amorphous SiO2 film surface with an areal OH density of 4.1/nm², reaction O-[C3H9Si]* + Zr(NMe2)4 → O-Zr(NMe2)3* + [C3H9Si]NMe2 (Zr(NMe2)4 = tetrakis(dimethylamido)zirconium) at a full inhibitor layer of (dimethylamino)trimethylsilane (bound by SiMe3(NMe2) + H* → SiC3H9* + C2H7N; 2.8 per nm²), 1.45 nm² cell by ωB97M-V//r2SCAN+rVV10 (remark: not checked against measurements; one patch of a glass that a learned potential made; the slab has a lower form) -> saddle-point energy relative to the isolated reactants 1.29 eV, activation barrier from the adsorbed state 2.17 eV, reaction energy to the adsorbed products, relative to the separated reactants -0.17 eV, reaction energy between isolated reactants and isolated products -0.66 eV
vitreous Si3N4, reaction Si-N + H2S → Si-SH + H-N of one molecule with one Si-N bond, lowest found in a search over such bonds by rev-vdW-DF2 on r2SCAN+rVV10 geometries (remark: barely checked against measurements; a learned potential made the glass; probably about 0.2 eV too low, to judge by coupled cluster on molecules; the molecule may have easier ways to react) -> saddle-point energy (isolated molecule + pristine glass taken as zero) 3.32 eV